First-principles data

In$_{\mathrm{Cd}}$ in monoclinic Sn$_{2}$CdCaSe$_{4}$ [P2/m, monoclinic] (in the growth environment that most promotes this defect) was studied in r2SCAN+rVV10 with HSE06 band edges, where its E$_{form}$ (E$_{F}$ at midgap) equals 0.14 eV. Within r2SCAN meta-GGA, a self-trapped hole (STH) in rhombohedral Cu$_{3}$AgO$_{2}$ [R$\bar{3}$m, rhombohedral] (remark: no self-trapped carrier was found) is found to have a trapping energy E$_{trap}$ of 0.00 eV. Within HSE06 hybrid DFT, Cl$_{\mathrm{O}}$ in anatase TiO$_{2}$ [I4$_{1}$/amd, tetragonal] is found to have a (+/0) charge transition level below the CBM of 0.00 eV. Within r2SCAN meta-GGA, tetragonal Lu$_{2}$Si$_{2}$O$_{7}$(100) surface [P4$_{3}$2$_{1}$2, tetragonal] (terminated by O (out of LuSiO$_{2}$) over a half-occupied layer of O, a half-occupied layer of O and LuSiO) is found to have a surface formation energy of 1.82 J/m^2. Within r2SCAN with HSE06 band edges, H$_{\mathrm{i}}$ in orthorhombic Ti$_{3}$GeO$_{8}$ [C222, orthorhombic] (in the growth environment that most promotes this defect) (remark: further charges may be stable) is found to have a formation energy at the VBM for charge state +1 of -2.38 eV, a formation energy at the VBM for charge state 0 of 1.31 eV and a formation energy at the VBM for charge state -1 of 6.22 eV. Within HSE06 hybrid DFT, vacancy-assisted diffusion of substitutional iron on gallium sites in hexagonal GaN [P6$_{3}$mc, hexagonal] (wurtzite, 3- charge state, unpaired electrons: 5) is found to have a migration energy for two-dimensional diffusion in the (0 0 1) plane of 2.16 eV and a highest saddle-point energy for solute jumps of 1.44 eV. Within r2SCAN meta-GGA, the (001) surface of YCuP2 [P4/nmm] (ending in half a plane of P over Y) is found to have a surface formation energy of 1.19 J/m^2. Within r2SCAN meta-GGA, monoclinic Ir$_{6}$Ba$_{7}$O$_{19}$(001) surface [C2/m, monoclinic] (terminated by Ba over O) is found to have a vacuum work function of 2.59 eV. Y2NBr2Cl [C2/m] was studied in r2SCAN+rVV10, where its formation energy from the elements equals -2.27 eV/atom. cubic Ag$_{2}$Na(110) surface [Fd$\bar{3}$m, cubic] (terminated by a half-occupied layer of Ag over NaAg) was studied in r2SCAN meta-GGA, where its Δz of surface Ag (positive away from the slab center) equals -0.14 Å. Within PBE0, the Sr$_{\mathrm{Hf}}$-Ba$_{\mathrm{Hf}}$ complex in monoclinic HfO$_{2}$ (remark: the host may rearrange around Ba_Hf–Sr_Hf(0); the host may rearrange around Ba_Hf(0); the host may rearrange around Sr_Hf(0)) is found to have a pair binding energy for (Ba$_{\mathrm{Hf}}$-Sr$_{\mathrm{Hf}}$)[0] formed from Ba$_{\mathrm{Hf}}$[0] + Sr$_{\mathrm{Hf}}$[0] (energy released on pairing) of 1.80 eV. Within r2SCAN meta-GGA, chalcopyrite CuTlS$_{2}$(001) surface [I$\bar{4}$2d, tetragonal] (terminated by TlCu over 2 S and, on the other side, terminated by 2 S over TlCu) is found to have a mean surface excess energy per unit area of 0.41 J/m^2 and a mean tensile surface stress τ (in-plane average) of 0.3 N/m.